Simulation summary

TiNbRhAu (space group P4mm, tetragonal) / DFT (r2SCAN) / Re εr at 633 nm wavelength -5.6 / imaginary part of the dielectric function at 633 nm 23